CH adsorbed on the Pt(111) surface / RPBE//rev-vdW-DF2 (remark: the same calculation in rev-vdW-DF2 missed its lab check) / ΔEf [CH₄(g)/H₂(g) reference] 0.98 eV
atomic Mo adsorbed on Si-terminated Mo3Si(110) / optB88-vdW//rev-vdW-DF2 (remark: the same calculation in rev-vdW-DF2 missed its lab check) / formation energy with solid elemental Mo as reference 1.19 eV
WO adsorbed on W(110) / optB88-vdW//rev-vdW-DF2 (remark: the same calculation in rev-vdW-DF2 missed its lab check) / formation energy referenced to solid W and gas-phase H₂O and H₂ -0.19 eV
interstitial hydrogen close to the interface of m-HfO₂(001) with amorphous SiO₂, 5.6 Å into the monoclinic HfO2 from interface 2, bonded to 1 O at charge +1, bonded to 3 Hf at charge -1, Fermi level at the VBM of monoclinic HfO2, against H2 molecules / DFT (r2SCAN) (remark: one site in one model; the H stays a proton, with its electrons on the stack's own atoms; not checked against measurements) / ΔEf, charge state 0 2.63 eV
N_O defect in a-In-Zn-O (In/Zn = 2/1), at an O site originally bonded to In at 2.05 Å, In at 2.11 Å, In at 2.13 Å, Fermi level at the conduction band minimum, against ½N2 and ½O2 / DD-PBE0 (remark: a learned potential made the glass; not checked against measurements, and a related check on crystals missed; a single hole may be bound too weakly; one site in one model) / ΔEf (charge 0) 4.48 eV
interstitial F in a non-crystalline In-Ga-Zn mixed oxide (In:Ga:Zn = 3:1:1 by moles of metal), mean over sites, Fermi level at the conduction band minimum, against ½F2 / HSE06 (relaxed in HSE06) (remark: a learned potential made the glass; not checked against measurements) / ΔEf (charge -1) -2.87 eV
Mo(cyclo[C(CH2)CHCHCHCHCH])(PhMe) adsorbed on Mo(110) / r2SCAN+rVV10//rev-vdW-DF2 (remark: the same calculation in rev-vdW-DF2 missed its lab check) / formation energy referenced to solid Mo and gas-phase CH₄ and H₂ 11.60 eV
interstitial F in a non-crystalline In-Ga-Zn mixed oxide (In:Ga:Zn = 3:2:1 by moles of metal), at a site where it rests at charge -1 as a fluoride ion, with F bonded to Ga at 2.04 Å, Zn at 2.22 Å, In at 2.26 Å, Fermi level at the conduction band minimum, against ½F2 / hybrid DFT (HSE06) (remark: a learned potential made the glass; not checked against measurements; one site in one model) / ΔEf (charge -1) -3.10 eV